{"formula": "α-AlF3(01-12), 5c site", "case": "reaction Al(SCH3)2* + F* → Al vacancy + AlF(SCH3)2(g) at a top Al atom (originally bonded to 5 F), 1.92 nm² supercell", "xc": "rev-vdW-DF2//r2SCAN+rVV10", "remark": "not checked against measurements; a state may be metastable", "etch product desorption energy [eV]": 4.44}
{"formula": "α-Al2O3", "case": "carbon replacing aluminum, charge +3, spin 1, about C1 symmetry, nucleus: C with 3 O at 1.29 to 1.30 Å, part of the defect, 2.84 Å from the atom with the most spin", "xc": "DD-PBE0 on HSE06 geometries", "carbon-13 contact hyperfine coupling [MHz]": -0.09, "b(¹³C) (where A∥ = a + 2b) [MHz]": 0.57, "N↑ − N↓ in the atom's Voronoi cell [electrons]": 0.001}
{"formula": "oxidation of the Ge–H bond in the Ge cluster model Ge(GeH3)F2-H by peracetic acid in aqueous solution", "case": "extra explicit H2O: 3, etchant: 1 mol/L, mechanism: one-step oxidation", "xc": "r2SCAN-D4/SMD//B3LYP-D4", "remark": "this method missed its lab check; B3LYP-D4 and ωB97M-V disagree, so the saddle may be misplaced; ωB97M-V's barriers for Ge and SiGe are far above those from measured etch rates", "free energy of activation ΔG_act (25 °C, max. rise from reactants or any prior minimum) [kJ/mol]": 66.1, "log10 of the pseudo-first-order Eyring rate constant per bond in s⁻¹ at 25 °C and 1 mol/L etchant": 1.2}
{"formula": "gaseous NbCl5(PH3)⁺", "case": "doublet, in loosely held pieces, cation of: pentachloro(phosphine)niobium", "xc": "ωB97X-D3(BJ)", "remark": "DFT may falsely share the charge between the ion's pieces", "smallest Nb–Cl separation [Å]": 2.215, "niobium–phosphorus distance [Å]": 4.192}